Simulation summary

[PBEsol+DMFT] Heusler NbCo2Al [No. 225], gallium-for-aluminum substitution, on 1 of 8 sublattice sites: largest lasting moment of a d shell in the paramagnet = 0.581 μB, largest instantaneous moment of a d shell = 1.708 μB
[PBEsol+DMFT] La-438 [No. 139]: largest lasting moment of a d shell in the paramagnet = 0.487 μB, largest instantaneous moment of a d shell = 1.055 μB
[PBEsol+DMFT] Fe3RhSb8 [No. 10], neutral vacancy on the iron sublattice (site 1 of 2), supercell of 24 atoms: largest lasting moment of a d shell in the paramagnet = 0.562 μB, largest instantaneous moment of a d shell = 1.739 μB
[PBEsol+DMFT] Zr2TaNbGe2 [No. 71]: largest lasting moment of a d shell in the paramagnet = 0.007 μB, largest instantaneous moment of a d shell = 1.692 μB, mass enhancement of the quasiparticles = 1.023
[PBEsol+DMFT] MgTiTa2O8 [No. 5]: largest lasting moment of a d shell in the paramagnet = 0.034 μB, largest instantaneous moment of a d shell = 1.175 μB
[PBEsol+DMFT] Y6FeIn2 [No. 189], aluminum-for-indium substitution, on 1 of 6 sublattice sites: largest lasting moment of a d shell in the paramagnet = 0.546 μB, largest instantaneous moment of a d shell = 1.953 μB
[PBEsol+DMFT] K2CuO2, (110)-oriented film, slab thickness of about 11 Å, surface indexed in the ordered cell: largest lasting moment of a d shell in the paramagnet = 0.838 μB, largest instantaneous moment of a d shell = 0.980 μB
[PBEsol+DMFT] LaZr2NbO8 [No. 82], neutral lanthanum self-interstitial, supercell of 24 atoms: largest lasting moment of a d shell in the paramagnet = 0.275 μB, largest instantaneous moment of a d shell = 1.451 μB